DFT results

the gas-phase reaction WOCl4(NH3) → WOCl4 + NH3 was studied in ωB97M(2)//PBE0-D3(BJ) (remark: this method missed its lab check), where its ΔH_diss(298 K) of the bond equals 98.0 kJ mol⁻¹.
the gas-phase reaction Pt(C2H4)(CO)3 → Pt(CO)3 + C2H4 was studied in r2SCAN-D4//PBE0-D3(BJ) (remark: not checked against measurements), where its ΔH_diss(298 K) of the bond equals 34.5 kJ mol⁻¹.